Simulation summary

With r²SCAN, we obtain for P substituting for C (next to 1 Al) in Y5Al3C4 (P4/mbm) (1 in 16) an energy of substitution of -0.76 eV.